ωB97M-V//r2SCAN+rVV10 run on a-HfO2 substrate with 6.7 OH per nm² after the Ru(PhEt)(Et-chd) precursor has reacted with a surface O-H group to give bound O-Ru(PhEt)(Et-chd·H), reaction Ru(PhEt)(Et-chd·H)* + H2 → Ru(Et-chd·H)(H2)* + PhEt (with further changes of bonds), A = 1.19 nm² per cell (remark: not checked against measurements; a lower path may exist; one patch of a glass that a learned potential made; the precursor's own reaction is doubtful; the saddle covers only part of the step) finished: activation barrier from the adsorbed state = 1.41 eV, E_TS relative to the separated reactants = 1.25 eV
RPBE//r2SCAN+rVV10 run on bare TiN(100) slab, reaction TiBr4 → TiBr3* + Br*, A = 1.16 nm² per cell (remark: r2SCAN+rVV10 missed its lab check on barriers) finished: activation barrier from the adsorbed state = 0.90 eV, E_TS relative to the separated reactants = -1.04 eV